Computed values

β-(AlxGa1−x)2O3 (x = 0.125)/β-(AlxGa1−x)2O3 (x = 0.625) heterojunction (substrate: β-Al1.25Ga0.75O3(001))
functional: a dielectric-dependent hybrid with spin–orbit coupling
remark: this method failed a lab check: barrier for holes
valence band discontinuity ΔE_v (positive if higher in the first layer): 0.173 eV

Ge/In0.1875Ga0.8125As0.6875Sb0.3125 heterojunction (substrate: GaAs0.8125Sb0.1875(110))
functional: HSE06 with spin–orbit coupling
remark: this method failed a lab check: barrier for electrons
conduction band discontinuity ΔE_c (positive if higher in the second layer): 0.118 eV